DFT results

r²SCAN gives Mg4PbSeTe4 [I4/mmm, #139] (at 2 GPa) a unit-cell parameter a of 4.196 Å, a c of 29.58 Å, a ρ of 5.700 g/cm³, a mean nearest-neighbour (NN) spacing of 2.892 Å, a d_min(Pb–first shell) of 2.967 Å and a longest Pb bond length in the first coordination shell of 3.101 Å.